the elementary step Mo(C$_6$H$_6$)(CO)$_3$* → Mo(C$_6$H$_6$)(CO)$_2$* + CO* over Mo(110) in the presence of 9.1 preadsorbed NH species per nm² (cell cross-section 1.75 nm^2) was studied in rev-vdW-DF2 (remark: the barrier may be too high, as the path starts above the reactants' lowest state; counts from the reactant's rearranged layer; the top may be too high, as its layer is in a higher form than the reactant's), where its Mo-C separation at the saddle point for the dissociating bond equals 2.86 Å, its abs(ν$_{imag}$) at the TS, rigid slab equals 36 1/cm, its net QTAIM charge on the adsorbate in the transition state equals -2.54 e and its zero-point energy contribution to the forward activation barrier equals 0.01 eV.